First-principles data

1. monoclinic ZnCdC2N4 (P2/m, No. 10): DFT-r2SCAN crystallographic density D_x 4.492 g/cm3, nearest-neighbor distance averaged over all atoms 1.485 Å, mean bond length at the Cd site for 6-fold coordination 2.351 Å, mean bond length at the Zn site for 6-fold coordination 2.209 Å
2. SrCu4P2 (R-3m): DFT-r2SCAN crystallographic density D_x 6.129 g/cm3, nearest-neighbor distance averaged over all atoms 2.449 Å, lattice parameter a 4.032 Å, unit cell dimension c 23.31 Å, average distance from the Sr site to its 14 nearest neighbors 3.240 Å
3. In3Ga3SeS2Te3 (P1): r²SCAN+D3(BJ) crystallographic density D_x 5.239 g/cm3, nearest-neighbor distance averaged over all atoms 2.501 Å, lattice parameter a 6.764 Å, b-axis lattice constant 6.773 Å, unit cell dimension c 8.147 Å, mean bond length at the Se site for 3-fold coordination 2.618 Å
4. rhombohedral InAg2Sb (R-3m, No. 166): DFT-r2SCAN crystallographic density D_x 8.381 g/cm3, nearest-neighbor distance averaged over all atoms 2.912 Å, lattice parameter a 4.678 Å, unit cell dimension c 14.18 Å, average distance from the Ag site to its 6 nearest neighbors 2.955 Å
5. orthorhombic MoAu5 (Cmmm, No. 65): DFT-r2SCAN (remark: not the ground state) crystallographic density D_x 17.00 g/cm3, nearest-neighbor distance averaged over all atoms 2.845 Å, lattice parameter a 4.286 Å, b-axis lattice constant 12.15 Å, unit cell dimension c 4.054 Å, average distance from the Au site to its 12 nearest neighbors 2.924 Å
6. orthorhombic PdIrGe2 (Pmc21, No. 26): DFT-r2SCAN crystallographic density D_x 11.62 g/cm3, nearest-neighbor distance averaged over all atoms 2.470 Å, lattice parameter a 3.635 Å, b-axis lattice constant 6.261 Å, unit cell dimension c 5.572 Å, average distance from the Pd site to its 6 nearest neighbors 2.587 Å
7. Hf3ZrSi2 (Fmm2): DFT-r2SCAN crystallographic density D_x 10.08 g/cm3, nearest-neighbor distance averaged over all atoms 2.733 Å, mean bond length at the Hf site for 15-fold coordination 3.179 Å, mean bond length at the Zr site for 15-fold coordination 3.181 Å
8. orthorhombic WTaNbAl9 (Fmm2, No. 42): DFT-r2SCAN crystallographic density D_x 6.295 g/cm3, nearest-neighbor distance averaged over all atoms 2.690 Å, lattice parameter a 5.403 Å, b-axis lattice constant 8.440 Å, unit cell dimension c 16.21 Å, average distance from the W site to its 12 nearest neighbors 2.794 Å
9. cubic Li2BiIO6 (Fm-3m, No. 225): DFT-HSE06 crystallographic density D_x 5.322 g/cm3, lattice parameter a 8.225 Å, average distance from the Li site to its 12 nearest neighbors 2.915 Å
10. rhombohedral MnHfH6 (R-3m, No. 166): DFT-r2SCAN crystallographic density D_x 7.586 g/cm3, nearest-neighbor distance averaged over all atoms 1.659 Å, lattice parameter a 4.021 Å, unit cell dimension c 11.23 Å, average distance from the H site to its 2 nearest neighbors 1.708 Å
11. tetragonal LaTiAu2Zn (I-4m2, No. 119): DFT-r2SCAN crystallographic density D_x 10.14 g/cm3, nearest-neighbor distance averaged over all atoms 2.786 Å, lattice parameter a 4.134 Å, unit cell dimension c 12.39 Å, average distance from the Au site to its 5 nearest neighbors 2.699 Å
12. cubic K3NbS4 (I-43m, No. 217): DFT-r2SCAN crystallographic density D_x 2.408 g/cm3, nearest-neighbor distance averaged over all atoms 2.620 Å, lattice parameter a 7.757 Å, average distance from the K site to its 4 nearest neighbors 3.167 Å
13. cubic TiNH (F-43m, No. 216): DFT-r2SCAN crystallographic density D_x 4.119 g/cm3, nearest-neighbor distance averaged over all atoms 2.019 Å, lattice parameter a 4.663 Å, average distance from the Ti site to its 8 nearest neighbors 2.019 Å
14. trigonal Zr3TiIn2C2 (P3m1, No. 156): DFT-r2SCAN crystallographic density D_x 6.791 g/cm3, nearest-neighbor distance averaged over all atoms 2.466 Å, lattice parameter a 3.310 Å, unit cell dimension c 14.83 Å, average distance from the Ti site to its 3 nearest neighbors 2.175 Å
15. orthorhombic Ga2AlPSb2 (Imm2, No. 44): DFT-r2SCAN crystallographic density D_x 4.714 g/cm3, nearest-neighbor distance averaged over all atoms 2.532 Å, lattice parameter a 4.181 Å, b-axis lattice constant 4.189 Å, unit cell dimension c 17.73 Å, average distance from the Sb site to its 4 nearest neighbors 2.622 Å
16. alpha-N (Pa-3, No. 205): HSE06+D3 crystallographic density D_x 1.092 g/cm3, nearest-neighbor distance averaged over all atoms 1.102 Å, smallest separation between any nitrogen atom and another atom 1.102 Å; vs experiment: density = 1.0265 g/cm³ (α-cubic, 20.6 K)
17. YScZn2 (Fm-3m): DFT-r2SCAN crystallographic density D_x 5.338 g/cm3, nearest-neighbor distance averaged over all atoms 2.990 Å, lattice parameter a 6.905 Å, average distance from the Zn site to its 8 nearest neighbors 2.990 Å
18. rhombohedral In4BPSb4 (R3m, No. 160): DFT-PBEsol crystallographic density D_x 5.606 g/cm3, nearest-neighbor distance averaged over all atoms 2.578 Å, lattice parameter a 4.334 Å, unit cell dimension c 53.98 Å, average distance from the B site to its 4 nearest neighbors 2.501 Å
19. rhombohedral ScSbO3 (R3m, No. 160): DFT-r2SCAN crystallographic density D_x 4.800 g/cm3, nearest-neighbor distance averaged over all atoms 2.013 Å, lattice parameter a 5.867 Å, unit cell dimension c 7.476 Å, average distance from the Sc site to its 6 nearest neighbors 2.144 Å
20. tetragonal Zr4CuPdAs6 (I-42m, No. 121): DFT-r2SCAN crystallographic density D_x 7.288 g/cm3, nearest-neighbor distance averaged over all atoms 2.705 Å, lattice parameter a 5.266 Å, unit cell dimension c 16.18 Å, mean bond length at the Pd site for 8-fold coordination 2.762 Å, mean bond length at the Cu site for 8-fold coordination 2.769 Å
21. Sr3CaSO3 (Amm2): DFT-r2SCAN crystallographic density D_x 4.240 g/cm3, nearest-neighbor distance averaged over all atoms 2.571 Å, lattice parameter a 3.722 Å, b-axis lattice constant 10.76 Å, unit cell dimension c 7.491 Å, mean bond length at the O site for 6-fold coordination 2.620 Å
22. tetragonal BaCaW2O8 (I-4, No. 82): DFT-r2SCAN crystallographic density D_x 6.208 g/cm3, nearest-neighbor distance averaged over all atoms 1.930 Å, lattice parameter a 5.479 Å, unit cell dimension c 11.99 Å, mean bond length at the Ba site for 8-fold coordination 2.687 Å, mean bond length at the Ca site for 8-fold coordination 2.555 Å
23. orthorhombic Cs2Au2TiS4 (C222, No. 21): DFT-r2SCAN crystallographic density D_x 5.616 g/cm3, nearest-neighbor distance averaged over all atoms 2.625 Å, lattice parameter a 5.979 Å, b-axis lattice constant 13.87 Å, unit cell dimension c 5.959 Å, mean bond length at the Au site for 4-fold coordination 2.530 Å
24. VO4 (C2/c): r²SCAN+D3(BJ) crystallographic density D_x 3.314 g/cm3, nearest-neighbor distance averaged over all atoms 1.532 Å, lattice parameter a 10.85 Å, b-axis lattice constant 8.254 Å, unit cell dimension c 5.606 Å, β (conventional cell) 113.4 degrees
25. tetragonal SrScAg2 (P4/mmm, No. 123): DFT-r2SCAN crystallographic density D_x 5.977 g/cm3, nearest-neighbor distance averaged over all atoms 3.056 Å, lattice parameter a 3.593 Å, unit cell dimension c 7.494 Å, average distance from the Sc site to its 8 nearest neighbors 2.940 Å
26. trigonal Nb2Ta4Mo3 (P-3m1, No. 164): DFT-r2SCAN crystallographic density D_x 12.96 g/cm3, nearest-neighbor distance averaged over all atoms 2.733 Å, lattice parameter a 4.617 Å, unit cell dimension c 8.314 Å, average distance from the Ta site to its 8 nearest neighbors 2.819 Å
27. cubic Li8Po3Te (Pm-3m, No. 221): DFT-r2SCAN crystallographic density D_x 4.556 g/cm3, nearest-neighbor distance averaged over all atoms 2.861 Å, lattice parameter a 6.659 Å, mean bond length at the Po site for 8-fold coordination 2.895 Å, mean bond length at the Te site for 8-fold coordination 2.849 Å
28. monoclinic Pd4AuSn (C2, No. 5): DFT-r2SCAN crystallographic density D_x 12.73 g/cm3, nearest-neighbor distance averaged over all atoms 2.792 Å, lattice parameter a 8.427 Å, b-axis lattice constant 4.862 Å, unit cell dimension c 5.599 Å, β (conventional cell) 122.5 degrees
29. rhombohedral RbLi2P (R-3m, No. 166): DFT-PBEsol crystallographic density D_x 2.338 g/cm3, nearest-neighbor distance averaged over all atoms 2.672 Å, lattice parameter a 4.313 Å, unit cell dimension c 17.24 Å, average distance from the P site to its 6 nearest neighbors 2.507 Å
30. orthorhombic NaLi2TlI4 (Cmmm, No. 65): DFT-r2SCAN crystallographic density D_x 4.536 g/cm3, nearest-neighbor distance averaged over all atoms 3.189 Å, lattice parameter a 9.252 Å, b-axis lattice constant 13.01 Å, unit cell dimension c 4.557 Å, mean bond length at the Na site for 6-fold coordination 3.128 Å
31. LiTaO3 (C2/m): DFT-r2SCAN crystallographic density D_x 6.538 g/cm3, nearest-neighbor distance averaged over all atoms 1.896 Å, lattice parameter a 9.320 Å, unit cell dimension c 6.159 Å, average distance from the Li site to its 2 nearest neighbors 1.936 Å; vs experiment: LiTaO3 (trigonal, R3c): density = 7.454 g/cm³ (298 K, X-ray density)
32. tetragonal TaPdRhAl (I4/mmm, No. 139): DFT-r2SCAN crystallographic density D_x 11.81 g/cm3, nearest-neighbor distance averaged over all atoms 2.632 Å, lattice parameter a 4.047 Å, unit cell dimension c 14.32 Å, mean bond length at the Rh site for 13-fold coordination 2.790 Å, mean bond length at the Pd site for 13-fold coordination 2.792 Å